compound, space group, system, theory, remark, result
Sn6NO, R-3, -, GGA-PBEsol, without LO-TO splitting, highest Γ-point phonon frequency 187 cm-1
NiNb2S4Se2, C2/m, applied [001]–[010] shear of +2.4%, HSE06+D3(BJ), -, electronic DOS in a window of about ±0.2 eV centered on the Fermi energy 0.140 states/eV per atom